tetragonal Ti$_{3}$Pt$_{5}$ [P4/mmm], neutral vacant Pt site (Va$_{\mathrm{Pt}}$) (next to 2 Pt and 8 Ti), Pt-rich limit, 32-atom supercell / rSCAN (remark: doubtful: it includes the strain energy of another functional's geometry) / defect formation enthalpy ΔH$_{f}$: 2.5 eV
tetragonal La$_{2}$Rh$_{3}$AuGa$_{4}$ [P-4m2], neutral antisite Au on the La sublattice (Au$_{\mathrm{La}}$), 30-site supercell, all Δμ = 0 relative to the elemental phases / SevenNet-0 (machine-learned potential) / defect formation enthalpy ΔH$_{f}$: 3.1 eV
Pb4S3Se [Cmmm], neutral S-on-Pb antisite (next to 4 S and 2 Se), 32-atom cell, from the pure elements / rVV10 (remark: doubtful: it includes the strain energy of another functional's geometry) / defect formation enthalpy ΔH$_{f}$: 2.7 eV
tetragonal MgSc$_{2}$Ge$_{2}$ [P4/mbm], neutral C interstitial (C$_{\mathrm{i}}$), 30-site supercell, all Δμ = 0 relative to the elemental phases / DFT-PBEsol / defect formation enthalpy ΔH$_{f}$: 0.3 eV